* monoclinic Zr8Co4SnSb3 in Cm: PET-OMat-S (machine-learned potential) softest optical mode frequency at q = 0 (negative if unstable) 74.33 1/cm
* YIn2Hf3C5N in P1: PET-OMAD-S (machine-learned potential) softest optical mode frequency at q = 0 (negative if unstable) 92.37 1/cm
* hexagonal PuFe2 in P6_3/mmc: GGA-PBEsol softest optical mode frequency at q = 0 (negative if unstable) -57.91 1/cm
* tetragonal YbBiO4 in I4_1/amd: GGA-PBEsol softest optical mode frequency at q = 0 (negative if unstable) -52.33 1/cm
* hexagonal MoNi3 in P6_3/mmc: MACE-MPA-0 (machine-learned potential) softest optical mode frequency at q = 0 (negative if unstable) 95.42 1/cm
* orthorhombic LaAuSe2 in Pnnm: MACE-MPA-0 (machine-learned potential) softest optical mode frequency at q = 0 (negative if unstable) 29.66 1/cm
* orthorhombic TiAu3 in Pmmn: PET-OMat-S (machine-learned potential) softest optical mode frequency at q = 0 (negative if unstable) 56.03 1/cm
* hexagonal PbSi4O9 in P-6c2: GGA-PBEsol softest optical mode frequency at q = 0 (negative if unstable) 16.83 1/cm, orientationally averaged electronic relative permittivity εr,∞ 3.382, isotropically averaged refractive index n(λ → ∞) 1.839, birefringence Δn (ne − no) -0.071
* monoclinic CuPbSiP3 in Cm: PET-OMat-S (machine-learned potential) softest optical mode frequency at q = 0 (negative if unstable) 48.40 1/cm
* rhombohedral NbMo2C2 in R-3m: SevenNet-l3i5 (machine-learned potential) softest optical mode frequency at q = 0 (negative if unstable) 112.9 1/cm
* monoclinic Si in C2/m, +1.2% isotropic strain within the (010) plane: GFN1-xTB (tight binding) softest optical mode frequency at q = 0 (negative if unstable) 93.12 1/cm
* hexagonal SrCaNI in P6_3mc: BEEF-vdW softest optical mode frequency at q = 0 (negative if unstable) 44.62 1/cm
* C7H7N5O2S in P-1, at 3 GPa: rVV10 softest optical mode frequency at q = 0 (negative if unstable) 57.04 1/cm
* hexagonal Ti2TaCu6 in P6/mmm: EAM (force field) softest optical mode frequency at q = 0 (negative if unstable) -46.88 1/cm
* tetragonal Fe2CuAlC in P4/mmm: r²SCAN (remark: doubtful) softest optical mode frequency at q = 0 (negative if unstable) 113.5 1/cm
* tetragonal Y4AuZn in P4/mmm: MACE-MPA-0 (machine-learned potential) softest optical mode frequency at q = 0 (negative if unstable) 47.20 1/cm
* monoclinic Ag2CdGeS3Se in Cm: GGA-PBEsol softest optical mode frequency at q = 0 (negative if unstable) 31.49 1/cm
* RbVN2 in Fd-3m: GGA-PBEsol softest optical mode frequency at q = 0 (negative if unstable) -104.1 1/cm, birefringence Δn (ne − no) 0.000
* orthorhombic Lu3FeO6 in Cmc2_1: PET-OMat-S (machine-learned potential) softest optical mode frequency at q = 0 (negative if unstable) 71.34 1/cm
* trigonal SrNb2O6 in P-31m: GGA-PBEsol softest optical mode frequency at q = 0 (negative if unstable) -92.73 1/cm, orientationally averaged electronic relative permittivity εr,∞ 4.490, isotropically averaged refractive index n(λ → ∞) 2.119, birefringence Δn (ne − no) -0.428
* tetragonal La2AgPtGa4Al8 in I4/mmm: GGA-PBEsol softest optical mode frequency at q = 0 (negative if unstable) 74.91 1/cm
* ZrRuFeGe in F-43m: GGA-PBEsol softest optical mode frequency at q = 0 (negative if unstable) 190.9 1/cm, strong-absorption onset (α = 10 μm⁻¹) 0.730 eV, spectral reflectance at 589 nm 54.30 %, refractive index at a wavelength of 589 nm 4.713, Im(ñ) at 589 nm 2.935, refractive index at a wavelength of 193 nm 1.796
* MnNi2Al5 in I4/mmm: GGA-PBEsol softest optical mode frequency at q = 0 (negative if unstable) 147.9 1/cm
* AuAl8 in I4/mmm: MACE-MPA-0 (machine-learned potential) softest optical mode frequency at q = 0 (negative if unstable) 43.37 1/cm